Calculated properties

compound  symmetry  case  method  remark  defect formation energy [eV]
tetragonal intermetallic CaZn₁₁  I4₁/amd  neutral zinc-site vacancy (site 1 of 3), 24-atom cell, Ca-rich  HSE06  doubtful: it includes the strain energy of another functional's geometry  0.58
tetragonal intermetallic PtPdSn₄  P4/mmm  neutral tin-on-platinum antisite, 24-atom cell, from the pure elements  HSE06  doubtful: it includes the strain energy of another functional's geometry  3.00
tetragonal intermetallic MoNiAu₂  P4mm  neutral molybdenum-site vacancy, 32-atom cell, from the pure elements  PBEsol  -  1.84
Ca2Ir3AuGe4  P-4m2  neutral Ge vacancy (site 2 of 3), 40-atom cell, from the pure elements  HSE06  doubtful: it includes the strain energy of another functional's geometry  1.99
GaAlN2  P4/nmm  neutral Al vacancy, 32-atom cell, from the pure elements  r²SCAN  -  7.70
rhombohedral CsInBr₃ (cesium indium bromide)  R-3  neutral cesium-site vacancy, 30-atom cell, from the pure elements  PBEsol  -  3.45
La2PAs  P4/mmm  neutral P interstitial, 32-atom cell, from the pure elements  HSE06  doubtful: it includes the strain energy of another functional's geometry  1.79
monoclinic Ca₄PAsBr₂  P2/m  neutral calcium-site vacancy (next to 1 As, 3 Br and 2 P), 32-atom cell, from the pure elements  HSE06  doubtful: it includes the strain energy of another functional's geometry  4.79
tetragonal intermetallic ScPtPd₂  P4/mmm  neutral palladium-site vacancy, 32-atom cell, from the pure elements  BEEF-vdW  doubtful: it includes the strain energy of another functional's geometry  1.48
orthorhombic ordered Sn₀.₂₅Ge₀.₁₂₅Si₀.₆₂₅  Cmm2  neutral tin-on-germanium antisite, 32-atom cell, from the pure elements  PET-OMat-S (machine-learned potential)  -  0.36
Ir7Ga  Fm-3m  neutral Ga vacancy, 32-atom cell, Ga-rich  HSE06  doubtful: it includes the strain energy of another functional's geometry  3.00
InAuNiSn  P3m1  neutral In interstitial, 36-atom cell, from the pure elements  SevenNet-l3i5 (machine-learned potential)  -  0.64